DFT results

According to r²SCAN, the Nb self-interstitial (Nb_i) in hexagonal NbSi2 (P6_222, No. 180) (remark: this method missed its lab check on diffusion in compounds) has a migration barrier (along c) of 1.05 eV and an activation energy of diffusion, formation plus migration (along c, stoichiometric crystal at 300 °C) of 6.92 eV.

At the RPBE on r2SCAN geometries level, W migration by the vacancy mechanism in TiSi2 (Fddd) (on Ti's site, paired with a vacancy of Ti, axes a < b < c) (remark: not checked against measurements; activation energies built on it missed their lab check) shows a migration barrier (in all three dimensions) of 5.18 eV and a top of the highest hop in which the guest moves (above the lowest guest-vacancy pair) of 5.18 eV.

According to RPBE, a Ni-site vacancy (V_Ni) in orthorhombic NiAl3 (Pnma, No. 62) (remark: the same calculation in r2SCAN missed its lab check on diffusion in compounds; a lower path may exist) has a migration barrier (along a) of 2.38 eV, an activation energy of diffusion, formation plus migration (along a, stoichiometric crystal at 300 °C) of 3.36 eV, a migration barrier (along c) of 2.38 eV and an activation energy of diffusion, formation plus migration (along c, stoichiometric crystal at 300 °C) of 3.36 eV.

At the PBEsol level, vacancy-assisted diffusion of substitutional C on O sites in anatase TiO2 (path: the lowest for long-range travel along one line, charge 0) (remark: not checked against measurements) shows a migration barrier of 1.92 eV.

At the r²SCAN level, vacancy-assisted Cu migration in cubic ZrC (Fm-3m, No. 225) (substituting for C, as a complex with a vacant C site) (remark: not checked against measurements; activation energies built on it missed their lab check) shows a migration barrier (in all three dimensions) of 3.04 eV and a top of the highest hop in which the guest moves (above the lowest guest-vacancy pair) of 1.37 eV.

At the PBEsol level, migration of the Mn interstitial in zinc-blende SiC (path: the lowest for long-range travel, charge +2) (remark: not checked against measurements) shows a migration barrier of 2.76 eV, a migration volume (positive if pressure raises the barrier) of 3.4 Å³, a slope of the migration barrier with tensile biaxial strain in the (001) plane of -61 meV/%, a slope of the migration barrier with tensile strain under uniaxial stress along [110] (minimum over orientations) of -78 meV/% and a slope of the migration barrier with tensile strain under uniaxial stress along [110] (maximum over orientations) of 14 meV/%.

According to HSE06, Ag migration by the interstitial mechanism in wurtzite AlN (P63mc) (path: the lowest for long-range travel within one plane, charge +1) (remark: not checked against measurements) has a migration barrier of 0.97 eV, a migration volume (positive if pressure raises the barrier) of 2.4 Å³, a slope of the migration barrier with tensile biaxial strain in the (001) plane of -71 meV/%, a slope of the migration barrier with tensile strain under uniaxial stress along [100] (minimum over orientations) of -28 meV/% and a slope of the migration barrier with tensile strain under uniaxial stress along [100] (maximum over orientations) of -20 meV/%.

At the RPBE level, the Cu adatom on Al-terminated D513 Cu2Al3(0001) (top atoms shifted to the lowest form found in the cut's own cell) (remark: the same calculation in r2SCAN missed its lab check on pure metals' adatoms; this form of the face wouldn't be stable in equilibrium) shows a migration barrier of 0.96 eV.

According to RPBE, Pt migration by the vacancy mechanism in Nb (Im-3m) (path: the lowest for long-range travel, on Nb's site, paired with a vacancy of Nb) (remark: an unconfirmed saddle) has a migration barrier of 1.41 eV.

At the RPBE level, an adatom of aluminum on the D022 Al3V(001) surface whose top layer is aluminum (without reconstruction, thermodynamically most stable termination) (remark: the same calculation in r2SCAN missed its lab check on pure metals' adatoms; this ideal face wouldn't be stable in equilibrium) shows a migration barrier of 0.71 eV.

According to RPBE, migration of the O interstitial in hexagonal close-packed Ti (path: the lowest for long-range travel) has a migration barrier of 1.92 eV.

According to optB86b-vdW on r2SCAN geometries, vacancy-assisted Co migration in hexagonal MoC (P-6m2, No. 187) (substituting for Mo, as a complex with a vacant Mo site) (remark: not checked against measurements; activation energies built on it missed their lab check) has a migration barrier (within the (001) plane) of 2.84 eV, a upper bound on the migration barrier (in all three dimensions) of 3.30 eV and a top of the highest hop in which the guest moves (above the lowest guest-vacancy pair) of 2.30 eV.